{"compound": "mercurous tungstate (Hg2WO4)", "space_group": "C2/c", "method": "HSE", "ΔH_f [eV/atom]": -1.35, "observed": "Hg2WO4 (phase not stated): formation enthalpy -958 kJ/mol (298 K)"}
{"compound": "Rb3AsTe3", "space_group": "C2/c", "system": "(110) slab", "method": "r2SCAN+rVV10", "E_vac − E_VBM [eV]": 4.25}